Calculated properties

the reaction Rh(C2H4)2(Cp)* → Rh(C2H4)(Cp)* + C2H4* on Rh(111) precovered with 5.7 NH per nm², 1.57 nm² cell
functional: rev-vdW-DF2
Rh-C separation at the saddle point for the dissociating bond: 3.45 Å
transition-state imaginary-mode wavenumber with immobile slab atoms, sign dropped: 46 cm-1
net Bader charge of the adsorbate at the transition state: -0.03 e
zero-point energy correction to the forward activation energy: -0.11 eV